DFT results

formula  case  method  remark  result
H(ads) on bare TiN(100), atomic adsorption  surface concentration 0.86E14 cm-2  r2SCAN+rVV10  -  shortest H_ads–Ti_surf bond distance 1.76 Å
SiHMe3 adsorbed on bare C54-TiSi2(001)  molecularly adsorbed at 0.64 per nm²  r2SCAN+rVV10  the thin slab distorts; the surface is metastable, as it has a lower form; at best metastable, as a reacted form is lower in r2SCAN+rVV10  shortest H_ads–Ti_surf bond distance 1.93 Å; maximum change in Si–H bond length upon adsorption 0.018 Å; maximum change in Si–C bond length upon adsorption -0.011 Å